Fe5Co3 in P4/mmm, No. 123; BEEF-vdW; electronic DOS in a window of about ±0.4 eV centered on the Fermi energy 0.609 states/eV per atom; spin polarization around the Fermi energy -48.79 %; max. atomic spin moment ms 2.705 μ_B
Sr2Pt3NiAl4 in C222, No. 21, K_{Sr}, 1 in 6; r2SCAN meta-GGA; electronic DOS in a window of about ±0.4 eV centered on the Fermi energy 0.472 states/eV per atom
Mn2IrCo2NiGa2 in P-4m2, No. 115, Fe_{Co} (site 1 of 2), 1 in 8; r2SCAN meta-GGA; electronic DOS in a window of about ±0.4 eV centered on the Fermi energy 0.450 states/eV per atom; spin polarization around the Fermi energy 33.57 %; total spin moment per cell 36.55 μ_B; max. atomic spin moment ms 3.427 μ_B
CoPd2PtSe6 in R-3, No. 148; r2SCAN meta-GGA; electronic DOS in a window of about ±0.4 eV centered on the Fermi energy 0.520 states/eV per atom; G_VRH 27.90 GPa; isotropic Young's modulus in the Voigt–Reuss–Hill (VRH) scheme 74.19 GPa; C11 135.9 GPa; C12 62.82 GPa; C13 52.58 GPa